First-principles data

We ran Boltzmann equation in r2SCAN on BCu2GaS4 (space group I-4) and found that its relative coherence contribution to the lattice thermal conductivity at 300 K (BTE, r2SCAN) is 1.73 %, its κ$_{L}$,max/κ$_{L}$,min at 300 K (r2SCAN, BTE) is 1.06, its r2SCAN phonon thermal conductivity κ$_{ph}$ in the direction of poorest heat conduction at 300 K is 6.70 W/mK, its mean phonon Γ/ω at 300 K (r2SCAN BTE) is 1.94 % and its average κ$_{L}$ at 300 K (BTE, r2SCAN) is 6.87 W/mK.

When calcium wolframate (space group I4$_{1}$/a) is calculated with Boltzmann equation in r2SCAN, the relative coherence contribution to the lattice thermal conductivity at 300 K (BTE, r2SCAN) is 12.76 %, the κ$_{L}$,max/κ$_{L}$,min at 300 K (r2SCAN, BTE) is 1.11, the r2SCAN phonon thermal conductivity κ$_{ph}$ in the direction of poorest heat conduction at 300 K is 2.64 W/mK, the mean phonon Γ/ω at 300 K (r2SCAN BTE) is 2.75 % and the average κ$_{L}$ at 300 K (BTE, r2SCAN) is 2.83 W/mK. Measurements on CaWO4 (I41/a) find a thermal conductivity of 4.6 W/(m K) (single crystal).

We ran Boltzmann equation in r2SCAN on La$_{6}$O$_{12}$W (space group R$\bar{3}$) and found that its relative coherence contribution to the lattice thermal conductivity at 300 K (BTE, r2SCAN) is 12.09 %, its κ$_{ph}$ anisotropy (most conductive over least conductive direction) at T = 300 K in r2SCAN is 1.23, its r2SCAN phonon thermal conductivity κ$_{ph}$ in the direction of poorest heat conduction at 300 K is 3.25 W/mK, its mean phonon Γ/ω (r2SCAN, 300 K) is 2.8 % and its average κ$_{L}$ at 300 K (BTE, r2SCAN) is 3.50 W/mK.

When alpha-Ga$_{4}$GeO$_{8}$ is calculated with Boltzmann equation in r2SCAN, the relative coherence contribution to the lattice thermal conductivity at 300 K (BTE, r2SCAN) is 2.35 %, the κ$_{L}$,max/κ$_{L}$,min at 300 K (r2SCAN, BTE) is 2.42, the smallest eigenvalue of the κ$_{L}$ tensor at 300 K (r2SCAN-BTE) is 9.33 W/mK, the mean phonon Γ/ω at 300 K (r2SCAN BTE) is 1.39 % and the average lattice thermal conductivity at 300 K (r2SCAN) is 15.05 W/mK.

We ran Boltzmann equation in r2SCAN on YAuO2 (space group P63/mmc) and found that its relative coherence contribution to the lattice thermal conductivity at 300 K (BTE, r2SCAN) is 1.68 %, its κ$_{L}$,max/κ$_{L}$,min at 300 K (r2SCAN, BTE) is 1.01, its smallest eigenvalue of the κ$_{L}$ tensor at 300 K (r2SCAN-BTE) is 8.93 W/mK, its mean phonon Γ/ω at 300 K (r2SCAN BTE) is 2.72 % and its average lattice thermal conductivity at 300 K (r2SCAN) is 9 W/mK.

We ran Boltzmann equation in r2SCAN on orthorhombic beryllium silicon nitride and found that its relative coherence contribution to the lattice thermal conductivity at 300 K (BTE, r2SCAN) is 0.00 %, its κ$_{L}$,max/κ$_{L}$,min at 300 K (r2SCAN, BTE) is 1.04, its r2SCAN phonon thermal conductivity κ$_{ph}$ in the direction of poorest heat conduction at 300 K is 140.8 W/mK, its mean phonon Γ/ω at 300 K (r2SCAN BTE) is 0.20 % and its average κ$_{L}$ at 300 K (BTE, r2SCAN) is 144.46 W/mK.

When ZnGa2S4 (space group P-42m) is calculated with Boltzmann equation in r2SCAN, the relative coherence contribution to the lattice thermal conductivity at 300 K (BTE, r2SCAN) is 0.00 %, the κ$_{L}$,max/κ$_{L}$,min at 300 K (r2SCAN, BTE) is 1.18, the smallest eigenvalue of the κ$_{L}$ tensor at 300 K (r2SCAN-BTE) is 14.10 W/mK, the mean phonon Γ/ω at 300 K (r2SCAN BTE) is 0.70 % and the average κ$_{L}$ at 300 K (BTE, r2SCAN) is 15.83 W/mK.

We ran Boltzmann equation in r2SCAN+rVV10 on Al$_{2}$Ge$_{4}$O$_{11}$ (space group P$\bar{1}$) and found that its relative coherence contribution to the lattice thermal conductivity at 300 K (BTE, r2SCAN) is 7.00 %, its κ$_{L}$,max/κ$_{L}$,min at 300 K (r2SCAN, BTE) is 4.35, its smallest eigenvalue of the κ$_{L}$ tensor at 300 K (r2SCAN-BTE) is 2.46 W/mK, its mean phonon Γ/ω at 300 K (r2SCAN BTE) is 2.00 % and its average κ$_{lat}$ (r2SCAN+vdW, 300 K) is 6.51 W/mK.

When wollastonite-type calcium metagermanate is calculated with Boltzmann equation in r2SCAN, the relative coherence contribution to the lattice thermal conductivity at 300 K (BTE, r2SCAN) is 21.79 %, the κ$_{L}$,max/κ$_{L}$,min at 300 K (r2SCAN, BTE) is 1.40, the smallest eigenvalue of the κ$_{L}$ tensor at 300 K (r2SCAN-BTE) is 2.19 W/mK, the mean phonon Γ/ω at 300 K (r2SCAN BTE) is 4.12 %, the average κ$_{L}$ at 300 K (BTE, r2SCAN) is 2.65 W/mK and the direction-averaged κ$_{L}$ (r2SCAN, 300 K, 20 nm grains) is 1.42 W/mK.

When Pt$_{2}$RbSe$_{3}$ (space group R$\bar{3}$m) is calculated with Boltzmann equation in r2SCAN, the relative coherence contribution to the lattice thermal conductivity at 300 K (BTE, r2SCAN) is 4.85 %, the κ$_{L}$,max/κ$_{L}$,min at 300 K (r2SCAN, BTE) is 7.24, the smallest eigenvalue of the κ$_{L}$ tensor at 300 K (r2SCAN-BTE) is 0.45 W/mK, the mean phonon Γ/ω (r2SCAN, 300 K) is 1.0 % and the average lattice thermal conductivity at 300 K (r2SCAN) is 2.31 W/mK.

We ran Boltzmann equation in r2SCAN+rVV10 on BeCdSb$_{4}$Sn$_{2}$ (space group I$\bar{4}$2m) and found that its relative coherence contribution to the lattice thermal conductivity at 300 K (BTE, r2SCAN) is 0.52 % and its mean relative phonon linewidth at 300 K (dispersion-corrected r2SCAN) is 0.9 %.

When OSTi (space group P2$_{1}$3) is calculated with Boltzmann equation in r2SCAN, the relative coherence contribution to the lattice thermal conductivity at 300 K (BTE, r2SCAN) is 2.83 %, the κ$_{L}$,max/κ$_{L}$,min at 300 K (r2SCAN, BTE) is 1.00, the smallest eigenvalue of the κ$_{L}$ tensor at 300 K (r2SCAN-BTE) is 9.08 W/mK, the mean phonon Γ/ω at 300 K (r2SCAN BTE) is 1.18 % and the average lattice thermal conductivity at 300 K (r2SCAN) is 9.08 W/mK.

When rhombohedral perovskite lanthanum aluminium oxide is calculated with Boltzmann equation in r2SCAN, the relative coherence contribution to the lattice thermal conductivity at 300 K (BTE, r2SCAN) is 8.00 %, the κ$_{L}$,max/κ$_{L}$,min at 300 K (r2SCAN, BTE) is 1.25, the smallest eigenvalue of the κ$_{L}$ tensor at 300 K (r2SCAN-BTE) is 9.01 W/mK, the mean phonon Γ/ω at 300 K (r2SCAN BTE) is 2.10 % and the average lattice thermal conductivity at 300 K (r2SCAN) is 9.76 W/mK. Measurements on it find a thermal conductivity of 0.32 W/(cm K), or 32 W/(m K) (single crystal, substrate at superconducting YBCO bolometer operating temperature).

We ran Boltzmann equation in r2SCAN on Cd4ZnO5 (space group R3m) and found that its relative coherence contribution to the lattice thermal conductivity at 300 K (BTE, r2SCAN) is 3.53 %, its κ$_{L}$,max/κ$_{L}$,min at 300 K (r2SCAN, BTE) is 1.73, its smallest eigenvalue of the κ$_{L}$ tensor at 300 K (r2SCAN-BTE) is 4.41 W/mK, its mean phonon Γ/ω (r2SCAN, 300 K) is 2.3 % and its average κ$_{L}$ at 300 K (BTE, r2SCAN) is 6.55 W/mK.

When CdIn$_{4}$P$_{4}$S (space group R3m) is calculated with Boltzmann equation in r2SCAN, the relative coherence contribution to the lattice thermal conductivity at 300 K (BTE, r2SCAN) is 0.41 %, the κ$_{L}$,max/κ$_{L}$,min at 300 K (r2SCAN, BTE) is 1.32, the smallest eigenvalue of the κ$_{L}$ tensor at 300 K (r2SCAN-BTE) is 17.17 W/mK, the mean phonon Γ/ω at 300 K (r2SCAN BTE) is 0.48 % and the average lattice thermal conductivity at 300 K (r2SCAN) is 20.8 W/mK.

We ran Boltzmann equation in r2SCAN on magnesium bismuthate (space group P4$_{2}$/mnm) and found that its relative coherence contribution to the lattice thermal conductivity at 300 K (BTE, r2SCAN) is 1.83 %, its κ$_{L}$,max/κ$_{L}$,min at 300 K (r2SCAN, BTE) is 1.04, its smallest eigenvalue of the κ$_{L}$ tensor at 300 K (r2SCAN-BTE) is 13.29 W/mK, its mean phonon Γ/ω at 300 K (r2SCAN BTE) is 1.21 % and its average lattice thermal conductivity at 300 K (r2SCAN) is 13.48 W/mK.

We ran Boltzmann equation in r2SCAN on F$_{5}$InMg (space group C2/c) and found that its relative coherence contribution to the lattice thermal conductivity at 300 K (BTE, r2SCAN) is 19.30 %, its κ$_{L}$,max/κ$_{L}$,min at 300 K (r2SCAN, BTE) is 1.85, its smallest eigenvalue of the κ$_{L}$ tensor at 300 K (r2SCAN-BTE) is 2.36 W/mK, its mean phonon Γ/ω at 300 K (r2SCAN BTE) is 4.48 % and its average lattice thermal conductivity at 300 K (r2SCAN) is 3.12 W/mK.

When AlO$_{6}$Sc$_{3}$ (space group R$\bar{3}$) is calculated with Boltzmann equation in r2SCAN, the relative coherence contribution to the lattice thermal conductivity at 300 K (BTE, r2SCAN) is 4.49 %, the κ$_{L}$,max/κ$_{L}$,min at 300 K (r2SCAN, BTE) is 1.13, the smallest eigenvalue of the κ$_{L}$ tensor at 300 K (r2SCAN-BTE) is 16.11 W/mK, the mean phonon Γ/ω (r2SCAN, 300 K) is 1.1 % and the average κ$_{L}$ at 300 K (BTE, r2SCAN) is 17.51 W/mK.

We ran Boltzmann equation in r2SCAN+rVV10 on Ga4SnSb2Te (space group I-42m) and found that its relative coherence contribution to the lattice thermal conductivity at 300 K (BTE, r2SCAN) is 1.08 %, its κ$_{L}$,max/κ$_{L}$,min at 300 K (r2SCAN, BTE) is 1.10, its smallest eigenvalue of the κ$_{L}$ tensor at 300 K (r2SCAN-BTE) is 13.46 W/mK, its mean relative phonon linewidth at 300 K (dispersion-corrected r2SCAN) is 0.8 % and its average κ$_{L}$ at 300 K (BTE, r2SCAN) is 14.34 W/mK.

When half-Heusler NbRuSb is calculated with Boltzmann equation in r2SCAN, the relative coherence contribution to the lattice thermal conductivity at 300 K (BTE, r2SCAN) is 0.42 %, the κ$_{L}$,max/κ$_{L}$,min at 300 K (r2SCAN, BTE) is 1.00, the smallest eigenvalue of the κ$_{L}$ tensor at 300 K (r2SCAN-BTE) is 23.48 W/mK, the mean phonon Γ/ω at 300 K (r2SCAN BTE) is 0.34 % and the average lattice thermal conductivity at 300 K (r2SCAN) is 23.5 W/mK.

When CaSb2Te4 (space group R-3m) is calculated with Boltzmann equation in r2SCAN+rVV10, the relative coherence contribution to the lattice thermal conductivity at 300 K (BTE, r2SCAN) is 6.00 %, the κ$_{L}$,max/κ$_{L}$,min at 300 K (r2SCAN, BTE) is 2.97, the smallest eigenvalue of the κ$_{L}$ tensor at 300 K (r2SCAN-BTE) is 0.90 W/mK, the mean phonon Γ/ω at 300 K (r2SCAN BTE) is 1.90 % and the average κ$_{L}$ at 300 K (BTE, r2SCAN) is 2.09 W/mK.

We ran Boltzmann equation in r2SCAN+rVV10 on Mg2Ga2SeS4 (space group P-3m1) and found that its relative coherence contribution to the lattice thermal conductivity at 300 K (BTE, r2SCAN) is 1.75 %, its κ$_{L}$,max/κ$_{L}$,min at 300 K (r2SCAN, BTE) is 8.98, its smallest eigenvalue of the κ$_{L}$ tensor at 300 K (r2SCAN-BTE) is 1.46 W/mK, its mean phonon Γ/ω at 300 K (r2SCAN BTE) is 1.51 % and its average κ$_{lat}$ (r2SCAN+vdW, 300 K) is 9.24 W/mK.

We ran Boltzmann equation in r2SCAN+rVV10 on O$_{3}$RbTiTl (space group Cmcm) and found that its relative coherence contribution to the lattice thermal conductivity at 300 K (BTE, r2SCAN) is 17.00 %, its r2SCAN+rVV10 anisotropy ratio (max/min) of the lattice thermal conductivity at 300 K is 5.39, its lowest directional κ$_{L}$ at 300 K (r2SCAN+vdW) is 0.53 W/mK, its mean relative phonon linewidth at 300 K (dispersion-corrected r2SCAN) is 7.7 % and its average κ$_{L}$ at 300 K (BTE, r2SCAN) is 1.43 W/mK.

We ran Boltzmann equation in r2SCAN on strontium metagermanate (space group P$\bar{1}$) and found that its relative coherence contribution to the lattice thermal conductivity at 300 K (BTE, r2SCAN) is 16.10 %, its κ$_{ph}$ anisotropy (most conductive over least conductive direction) at T = 300 K in r2SCAN is 1.49, its r2SCAN phonon thermal conductivity κ$_{ph}$ in the direction of poorest heat conduction at 300 K is 1.72 W/mK, its mean phonon Γ/ω (r2SCAN, 300 K) is 2.5 % and its average κ$_{L}$ at 300 K (BTE, r2SCAN) is 2.15 W/mK.